First-principles data

Crystal	Space group	Case	Functional	Density of states within about 0.4 eV of the Fermi level [states/eV per atom]	Spin polarisation near the Fermi level [%]	Net spin moment of the cell [μB]	Largest spin moment on one atom [μB]
Ta2MnSe4	P-1	neutral Mn vacancy, 28-atom cell	DFT-PBEsol	0.425	10.93	4.297	3.869